Calculated properties

Mo diffusion along the coincidence interface of Ru(0001) with Ti-terminated TiN(111), matched at 16:13 surface cells, rotated by 13.9°, TiN strained by 0.3% and 0.3% by r²SCAN (remark: this method missed its lab check; an idealized interface) => energy of the substitutional Mo above the most stable state of Mo there 0.00 eV, energy of the pair of substitutional Mo and a vacancy on Ru sites above the most stable state of Mo there 1.68 eV